1. CaTeO4 in P2/c, No. 13, Mg substitutional on Ca (MgCa), sublattice concentration 1/8: DFT (PBEsol) substitution energy E_sub 1.44 eV
2. antimonselite (Sb2Se3), P substitutional on Se (PSe) (3-fold site), sublattice concentration 1/24: r²SCAN+D3(BJ) substitution energy E_sub 1.58 eV
3. In5Ga3Sb8 in P1, No. 1, Si substitutional on Ga (SiGa) (site 3 of 3), sublattice concentration 1/6: SCAN+rVV10 (remark: doubtful: it includes the strain energy of another functional's geometry) substitution energy E_sub 1.24 eV
4. Pb5Sn2Se7 in C2/m, I substituting for Se (site 4 of 4), 1 in 14: PET-MAD-S 1.6 (machine-learned potential) substitution energy E_sub 0.31 eV